DFT results

r2SCAN run on InGaZnO4 (amorphous, quench rate = 3 K/ps), O atom (bonded to 1 In, 1 Ga and 1 Zn at 1.86 to 2.13 Å), defect-free, quenched sample 4 (remark: such values missed their lab check; a learned potential made the glass; the sign means little, as η is near 1) finished: C_Q(¹⁷O) = 2.87 MHz, asymmetry parameter η of the electric field gradient tensor = 0.96